DFT-PBEsol run on α-cristobalite SiO2(101) with 4.9 single silanols per nm², band of the bend of OH bonded to Si (mixed with the Si-O stretch of OH bonded to Si; motion of the slab's own bonds; the lower in wavenumber of 2 such; 4 modes per cell) at the reacting site after the step O-H* + HfCp2Cl2 → O-Hf(C5H5)2Cl* + HCl, 1.6 nm² cell (remark: not checked against measurements; the product may have lower forms) finished: infrared intensity per cell for polarization perpendicular to the surface = 130 km/mol
r²SCAN on HSE06 geometries run on beta-silicon carbide, Si interstitial, 3C polytype, charge +3, spin 1/2, about C3v symmetry (remark: the cell is far too small for this state) finished: spin population summed over all C atoms = 0.23 electrons, spin population summed over all Si atoms = 0.77 electrons
r²SCAN+rVV10 run on Ir(111) + 0.25 ML O (fcc hollow, 2×2) + 23.6 F/nm², reaction F(g) → F(surface), 1.02 nm² cell (remark: this method missed its lab check; a rebuilt layer, which a real surface needn't reach) finished: ΔE_r averaged over coverage from 0 to this value = -2.98 eV
DFT (r2SCAN) run on c-boron nitride, B-site Ni, net spin 2 μB at charge +1 and 3 μB at charge 0 (remark: such barriers missed their lab check, and real ones can be far lower) finished: classical activation energy for hole capture at charge 0, from the CC diagram = 0.02 eV, ΔE_b for h⁺ capture (Marcus), initial charge state 0 = 0.02 eV